1. CaNb3O8 [#1], Ti dopant on a Nb site (site 3 of 3), 1 in 9: DFT (PBEsol) (remark: doubtful: it relaxed to a cell whose proportions differ from the given one's by over 8%) substitutional energy -1.69 eV
2. In4GaP3Sb2 [#119], neutral P vacancy (next to 2 Ga and 2 In), 30-atom cell, from the pure elements: r2SCAN+D3(BJ) (remark: doubtful: it includes the strain energy of another functional's geometry) energy of formation 2.98 eV
3. MgYAlGe2 [#156], As dopant on a Ge site (next to 1 Al, 3 Mg and 3 Y), 1 in 12: WC (remark: doubtful) D(E) averaged from about 0.4 eV below to about 0.4 eV above EF 0.182 states/eV per atom
4. tetragonal zircon BiVO4 [#141], Cd dopant on a Bi site, 1 in 6: DFT (r2SCAN) a 7.230 Å, lattice constant c 6.417 Å, ⟨dNN⟩ (dopant site, 8-fold coordination) 2.443 Å, relative change in mean atomic volume -2.368 %
5. RuRh3 [Pm-3m], (111) surface, 8.7 Å film: r2SCAN+SOC work function Φ 5.12 eV
6. Nb7Mn6 [#166], (10-11) surface, 4.2 Å film: DFT (r2SCAN) work function Φ 4.05 eV
7. CaTiF6 [#12], (1 0 0) surface, 12.3 Å film: DFT (PBEsol) surface energy γ 0.29 J m⁻²
8. MoNiB2 [#11]: DFT (r2SCAN) D(E) averaged from about 0.2 eV below to about 0.2 eV above EF 0.246 states/eV per atom
9. NbAu4 [I4/m], (110) surface, 4.5 Å film: hybrid DFT (HSE06) D(E) averaged from about 0.2 eV below to about 0.2 eV above EF 0.518 states/eV per atom
10. Cr2CoGe [#216], (1 1 0) surface, 4.0 Å film: DFT (PBEsol) (remark: doubtful) surface energy γ 2.03 J m⁻²
11. Cu2NiZnTe4 [I-42m], Se substituting for Te, 1 in 16: MS0 D(E) averaged from about 0.4 eV below to about 0.4 eV above EF 0.665 states/eV per atom
12. Pt2Sn3 [#194]: DFT (LDA) D(E) averaged from about 0.4 eV below to about 0.4 eV above EF 0.344 states/eV per atom
13. Cd2SSe [#2]: hybrid DFT (HSE06) computed max. energy gap near EF 0.804 eV, computed energy of the lowest unoccupied state relative to the highest occupied state 0.804 eV
14. MnNiSe2 [#164], (10-10) surface, 9.4 Å film: r2SCAN+rVV10 (remark: doubtful: it includes the strain energy of another functional's geometry) surface energy γ 0.72 J m⁻²
15. sanmartinite (ZnWO4), Ru dopant on a Zn site, 1 in 4: hybrid DFT (HSE06) computed max. energy gap near EF 2.298 eV, computed energy of the lowest unoccupied state relative to the highest occupied state 1.775 eV
16. YNi4Sb2 [P42/mnm], (100) surface, 11.1 Å film: optB86b-vdW (remark: doubtful: the cells may differ in a second way, such as a distortion that only some of them made, so their differences needn't come from the stated change) D(E) averaged from about 0.2 eV below to about 0.2 eV above EF 0.912 states/eV per atom
17. PdSnSe2, (11-20) film, about 8 Å thick (on the ordered crystal's own axes), with Ge for the outermost Sn: hybrid DFT (HSE06) work function Φ 4.82 eV
18. LaAuGa2 [#63]: DFT (PBEsol) V/N 20.3 Å^3/atom
19. ZrCoSi2 [Immm], V substituting for Zr (14-fold site), 1 in 8: DFT (r2SCAN) a 3.864 Å, cell parameter along the b axis 8.117 Å, lattice constant c 14.78 Å, ⟨dNN⟩ (dopant site, 14-fold coordination) 3.035 Å, relative change in mean atomic volume -0.410 %
20. U3Fe2Si7 [#10], La dopant on a U site (next to 2 Fe and 12 Si), 1 in 6: DFT (PBEsol) D(E) averaged from about 0.4 eV below to about 0.4 eV above EF 1.354 states/eV per atom, spin polarization near EF 45.29 %, net spin magnetisation per cell 5.663 Bohr magnetons, max. atomic spin moment ms 1.451 Bohr magnetons
21. V4Ni2P3 [#38], (0 1 0) surface, 15.7 Å film: DFT (PBEsol) surface energy γ 2.39 J m⁻²
22. Nb3AlC [Cmcm]: HISS D(E) averaged from about 0.4 eV below to about 0.4 eV above EF 0.340 states/eV per atom
23. AgZnGa [I4mm], Al substituting for Zn, 1 in 9: hybrid DFT (HSE06) D(E) averaged from about 0.4 eV below to about 0.4 eV above EF 0.213 states/eV per atom
24. Zr4FeGa [P4/mcc], neutral Zr vacancy, 24-atom cell: DFT (PBEsol) D(E) averaged from about 0.4 eV below to about 0.4 eV above EF 1.209 states/eV per atom